DFT results

Q: What does LDA give for a Sb-on-As substitution (SbAs) in tetragonal ordered InP0.5As0.5 [P4/mmm] (site fraction 1/8) (remark: doubtful: it includes the strain energy of another functional's geometry)?
A: The substitutional energy is 0.44 eV.

Q: What does OFR2 give for a Ru-on-Si substitution (RuSi) in 1T-SiTe2 (site fraction 1/9) (remark: doubtful: it includes the strain energy of another functional's geometry)?
A: The substitutional energy is -1.08 eV.

Q: What does r2SCAN give for a Pb-on-Al substitution (PbAl) (site 2 of 2) in triclinic Ga4Al3As7 [P1] (site fraction 1/6)?
A: The substitutional energy is 2.27 eV.

Q: What does PBEsol give for a P-on-O substitution (PO) (5-fold site) in trigonal KBa3Ru2O9 [P-3m1] (site fraction 1/18) (remark: not the ground state; doubtful: the cell isn't fully relaxed)?
A: The substitutional energy is 3.66 eV.

Task: estimate the HSE06 result for Cu substituting for In (11-fold site) in Pd2In3 [P-3m1] (1 in 18) (remark: doubtful: it includes the strain energy of another functional's geometry).
Answer: substitutional energy 0.86 eV

Q: What does HSE06 give for a Zn-on-Al substitution (ZnAl) in hexagonal TiNi2Al [P6_3/mmc] (site fraction 1/8)?
A: The substitutional energy is 1.29 eV.

Q: What does PET-OMAD-S (machine-learned potential) give for a Te-on-S substitution (TeS) in orthorhombic Ag2HgSiS2Se2 [Fmm2] (site fraction 1/8)?
A: The substitutional energy is 0.69 eV.

Q: What does MS1 give for a Sc-on-Hf substitution (ScHf) in hexagonal HfPtGa [P-62c] (site fraction 1/12) (remark: doubtful: it includes the strain energy of another functional's geometry)?
A: The substitutional energy is -0.34 eV.

Q: What does PBEsol give for a Cl-on-Se substitution (ClSe) (site 2 of 3) in monoclinic Ga2Se3 (site fraction 1/30) (remark: doubtful)?
A: The substitutional energy is 0.79 eV.

Q: What does vdW-DF-C09 give for a Sr-on-La substitution (SrLa) in orthorhombic LaCuHf2N4 [Cmcm] (site fraction 1/6) (remark: doubtful: it includes the strain energy of another functional's geometry)?
A: The substitutional energy is 1.52 eV.

Task: estimate the HSE06 result for a Ge-on-Al substitution (GeAl) (12-fold site) in rhombohedral Al3C [R-3m] (site fraction 1/21) (remark: doubtful: it includes the strain energy of another functional's geometry).
Answer: substitutional energy -0.02 eV

Q: What does PBEsol give for an Au-on-Mn substitution (AuMn) in tau-MnAl (site fraction 1/16)?
A: The substitutional energy is -0.04 eV.

Task: estimate the rev-vdW-DF2 result for Si substituting for Al in SrNiAl2 [Cmcm] (1 in 16) (remark: doubtful: it includes the strain energy of another functional's geometry).
Answer: substitutional energy -0.18 eV

Q: What does PBEsol give for a Cu-on-W substitution (Cu(W)) in tetragonal WV2O6 [P4_2/mnm] (site fraction 1/4)?
A: The substitutional energy is 2.48 eV.

Task: estimate the r2SCAN result for Sb substituting for Bi in RbInBiH [R3m] (1 in 8).
Answer: substitutional energy -0.28 eV

Task: estimate the BEEF-vdW result for a N-on-S substitution (NS) (next to 3 Mo) in monoclinic TiMo3S2Se6 [Cm] (site fraction 1/4) (remark: doubtful: it includes the strain energy of another functional's geometry).
Answer: substitutional energy 1.79 eV

Q: What does mBEEF give for a Sb-on-Ge substitution (SbGe) in cubic antiperovskite Ca3GeO [Pm-3m] (site fraction 1/8) (remark: doubtful: it includes the strain energy of another functional's geometry)?
A: The substitutional energy is -0.70 eV.

Task: estimate the HSE06 result for a W-on-Zn substitution (WZn) in monoclinic ZnMoO4 (site fraction 1/4) (remark: doubtful: it includes the strain energy of another functional's geometry).
Answer: substitutional energy 0.75 eV

Q: What does PBEsol give for Sb substituting for Sn in ZrPt6Sn [P4/mmm] (1 in 4)?
A: The substitutional energy is 1.08 eV.

Task: estimate the r2SCAN result for a Ca-on-Mg substitution (CaMg) in hexagonal Mg3Ir2CuIn3 [P-62m] (site fraction 1/9).
Answer: substitutional energy -0.09 eV

Q: What does HSE06 give for an Au-on-Ru substitution (AuRu) in rhombohedral SrRuIr2Ga4 [R-3m] (site fraction 1/4) (remark: doubtful: it includes the strain energy of another functional's geometry)?
A: The substitutional energy is 1.13 eV.

Q: What does HSE06 give for a K-on-Na substitution (KNa) in rhombohedral NaAgF6 [R-3] (site fraction 1/4) (remark: doubtful: it includes the strain energy of another functional's geometry)?
A: The substitutional energy is -0.26 eV.

Task: estimate the MACE-MPA-0 (machine-learned potential) result for a Sc-on-Lu substitution (ScLu) in tetragonal LuPt2Si2 [P4/nmm] (site fraction 1/8).
Answer: substitutional energy 0.32 eV

Task: estimate the PET-MAD-S 1.6 (machine-learned potential) result for Ag substituting for Ru in MoRu4Al3 [I4/mmm] (1 in 16).
Answer: substitutional energy 1.55 eV